Computed values

amorphous Si56K30P14 oxide
functional: r2SCAN+rVV10
remark: a learned potential made the glass
volumetric mass density: 2.338 g cm⁻³
E: 41.0 GPa
average coordination number of the cations: 4.98
mean bond distance: 2.154 angstrom
energy of formation: -2.77 eV per atom

a-Ni-B-W (28 at.% B and 22 at.% W, balance Ni)
functional: DFT (r2SCAN)
remark: a learned potential made the glass
volumetric mass density: 11.63 g cm⁻³
average CN: 11.7
mean bond distance: 2.435 angstrom
energy of formation: -0.0478 eV per atom

non-crystalline Te-Ge-Se-Sb (21 at.% Ge, 19 at.% Se and 15 at.% Sb, balance Te)
functional: r2SCAN+rVV10
remark: a learned potential made the glass
volumetric mass density: 5.269 g cm⁻³
E: 20.5 GPa
average CN: 2.64
mean bond distance: 2.659 angstrom
energy of formation: -0.0359 eV per atom

a-Ni-B-Ta (38 at.% B and 12 at.% Ta, balance Ni)
functional: DFT (r2SCAN)
remark: a learned potential made the glass
volumetric mass density: 9.541 g cm⁻³
average CN: 11.3
mean bond distance: 2.361 angstrom
energy of formation: -0.220 eV per atom

non-crystalline As-Te-Sb-Ge (30 at.% Te, 20 at.% Sb and 15 at.% Ge, balance As)
functional: r2SCAN+rVV10
remark: a learned potential made the glass
volumetric mass density: 5.437 g cm⁻³
E: 25.7 GPa
average CN: 2.90
mean bond distance: 2.654 angstrom
energy of formation: 0.0781 eV per atom

amorphous Co40B35Fe25
functional: DFT (r2SCAN)
remark: a learned potential made the glass
volumetric mass density: 7.558 g cm⁻³
average CN: 11.8
mean bond distance: 2.344 angstrom
energy of formation: -0.0518 eV per atom

non-crystalline zirconium silicon lanthanum oxide (Si/(Zr+Si+La) = 0.34, La/(Zr+Si+La) = 0.09)
functional: r2SCAN+rVV10
remark: a learned potential made the glass
volumetric mass density: 4.424 g cm⁻³
E: 97.9 GPa
average coordination number of the cations: 5.50
mean bond distance: 2.044 angstrom
energy of formation: -3.41 eV per atom

a-Zr-B-W (39 at.% B and 11 at.% W, balance Zr)
functional: DFT (r2SCAN)
remark: a learned potential made the glass
volumetric mass density: 7.423 g cm⁻³
mean bond distance: 2.790 angstrom
energy of formation: -0.269 eV per atom

amorphous Si94B6 oxide
functional: r2SCAN+rVV10
remark: a learned potential made the glass
volumetric mass density: 2.211 g cm⁻³
E: 64.1 GPa
average coordination number of the cations: 3.94
mean bond distance: 1.609 angstrom
energy of formation: -2.94 eV per atom

non-crystalline SiBON (35.1 at.% Si, 2.2 at.% B, 40.7 at.% O and 21.9 at.% N)
functional: r2SCAN+rVV10
remark: a learned potential made the glass
volumetric mass density: 2.476 g cm⁻³
E: 116 GPa
average coordination number of the cations: 3.92
mean bond distance: 1.664 angstrom
energy of formation: -2.15 eV per atom

non-crystalline LaZrON (28.8 at.% La, 12.3 at.% Zr, 41.2 at.% O and 17.7 at.% N)
functional: r2SCAN+rVV10
remark: a learned potential made the glass
volumetric mass density: 5.917 g cm⁻³
E: 82.2 GPa
average coordination number of the cations: 5.85
mean bond distance: 2.383 angstrom
energy of formation: -3.00 eV per atom

non-crystalline Se-As-Ge-Si (24 at.% As, 11.5 at.% Ge and 11 at.% Si, balance Se)
functional: a learned potential
volumetric mass density: 3.907 g cm⁻³
atomic density: 32.83 atoms/nm³
mean coordination number (MCN): 2.701

non-crystalline S-Ge-Te (35 at.% Ge and 15 at.% Te, balance S)
functional: r2SCAN+rVV10
remark: a learned potential made the glass
volumetric mass density: 3.521 g cm⁻³
E: 20.5 GPa
average CN: 2.69
mean bond distance: 2.334 angstrom
energy of formation: -0.202 eV per atom

non-crystalline AlSiON (20.3 at.% Al, 20.3 at.% Si, 35.6 at.% O and 23.7 at.% N)
functional: r2SCAN+rVV10
remark: a learned potential made the glass
volumetric mass density: 2.986 g cm⁻³
E: 169 GPa
average coordination number of the cations: 4.22
mean bond distance: 1.774 angstrom
energy of formation: -2.25 eV per atom

non-crystalline SiYAlON (13.9 at.% Si, 13.5 at.% Y, 12.3 at.% Al, 48.3 at.% O and 12.1 at.% N)
functional: r2SCAN+rVV10
remark: a learned potential made the glass
volumetric mass density: 3.811 g cm⁻³
E: 124 GPa
average coordination number of the cations: 4.90
mean bond distance: 2.004 angstrom
energy of formation: -2.96 eV per atom

amorphous Y40Si39B13Al8 oxide
functional: r2SCAN+rVV10
remark: a learned potential made the glass
volumetric mass density: 3.706 g cm⁻³
E: 96.4 GPa
average coordination number of the cations: 5.01
mean bond distance: 1.997 angstrom
energy of formation: -3.32 eV per atom

non-crystalline tantalum titanium silicon tellurium oxide (Ti/(Ta+Ti+Si+Te) = 0.31, Te/(Ta+Ti+Si+Te) = 0.21, Si/(Ta+Ti+Si+Te) = 0.17)
functional: r2SCAN+rVV10
remark: a learned potential made the glass
volumetric mass density: 5.176 g cm⁻³
E: 72.6 GPa
average coordination number of the cations: 4.90
mean bond distance: 1.888 angstrom
energy of formation: -2.70 eV per atom

a-Co-B-Fe (35 at.% B and 28 at.% Fe, balance Co)
functional: DFT (r2SCAN)
remark: a learned potential made the glass
volumetric mass density: 7.530 g cm⁻³
average CN: 11.8
mean bond distance: 2.349 angstrom
energy of formation: -0.0478 eV per atom

non-crystalline S-Ge-As (36 at.% Ge and 19 at.% As, balance S)
functional: a learned potential
volumetric mass density: 3.565 g cm⁻³
atomic density: 39.17 atoms/nm³
mean coordination number (MCN): 2.877

non-crystalline titanium hafnium lanthanum tellurium oxide (Hf/(Ti+Hf+La+Te) = 0.15, Te/(Ti+Hf+La+Te) = 0.11, La/(Ti+Hf+La+Te) = 0.05)
functional: r2SCAN+rVV10
remark: a learned potential made the glass
volumetric mass density: 5.117 g cm⁻³
E: 112 GPa
average coordination number of the cations: 5.67
mean bond distance: 2.012 angstrom
energy of formation: -3.15 eV per atom

a-Fe-B-Cr (22 at.% B and 6 at.% Cr, balance Fe)
functional: DFT (r2SCAN)
remark: a learned potential made the glass
volumetric mass density: 7.229 g cm⁻³
average CN: 12.2
mean bond distance: 2.469 angstrom
energy of formation: 0.0543 eV per atom

non-crystalline silicon lanthanum titanium oxide (La/(Si+La+Ti) = 0.31, Ti/(Si+La+Ti) = 0.17)
functional: r2SCAN+rVV10
remark: a learned potential made the glass
volumetric mass density: 4.065 g cm⁻³
E: 79.9 GPa
average coordination number of the cations: 5.16
mean bond distance: 2.054 angstrom
energy of formation: -3.30 eV per atom

a-Ti-Zr-B (39 at.% Zr and 5 at.% B, balance Ti)
functional: DFT (r2SCAN)
remark: a learned potential made the glass
volumetric mass density: 5.462 g cm⁻³
average CN: 11.9
mean bond distance: 2.983 angstrom
energy of formation: 0.0804 eV per atom

amorphous Sb50Se50
functional: r2SCAN+rVV10
remark: a learned potential made the glass
volumetric mass density: 5.417 g cm⁻³
E: 21.7 GPa
average CN: 2.64
mean bond distance: 2.701 angstrom
energy of formation: -0.127 eV per atom